[DFT (r2SCAN)] Cu2MnAl Heusler alloy in Fm-3m: average interband ε2 from 800 to 2500 nm = 12.2, ⟨σ_abs⟩/V over the 700–1350 nm band for a small sphere in H₂O = 4.6 μm² per μm³, ⟨σ_abs⟩/V over the 400–700 nm band for a small sphere in H₂O = 25.4 μm² per μm³
[DFT (r2SCAN)] TbFeB in Pnma, wavelength: 633, thickness: 10: average interband ε2 from 800 to 2500 nm = 30.9